Calculated properties

Q: What does MACE-MPA-0 (machine-learned potential) give for LiAg3O2 (space group Amm2) (remark: doubtful: the cell and its end members may not have kept one structure)?
A: The alloy formation enthalpy from the P42/mnm parent compounds Li2O and Ag2O is -49.25 meV atom⁻¹.

Task: estimate the DFT-HSE06 result for SrAg5 (space group P6/mmm) (biaxial ε_∥ = +3%, (11-20) plane).
Answer: computed electronic band gap 0.0 eV

Q: What does DFT (LDA) give for Ir3NiSi2 (space group P-4m2)?
A: The density of states within about 0.4 eV of the Fermi energy is 0.606 states/eV per atom.

Task: estimate the DFT-r2SCAN result for Ti4CuGaN2 (space group P-6m2).
Answer: unit-cell parameter a 2.984 Å, c 13.11 Å, mass density 5.792 g/cm^3 and average distance from each atom to its closest neighbor 2.239 Å